DFT results

We ran r²SCAN on Sr2IrH5 [I4mm] (+1.2% uniaxial strain along [001]) (remark: without LO-TO splitting) and found that its highest zone-center phonon frequency is 1990 cm-1.